| Compound | Space group | Case | Theory | Average DOS within approximately ±0.2 eV of the Fermi level [states/eV per atom] | Average v$_F$ [10⁵ m/s] |
|---|---|---|---|---|---|
| NiAs-type AlP | P63/mmc | at 2 GPa, started as NiAs type | LDA (VWN) | 0.175 | 5.797 |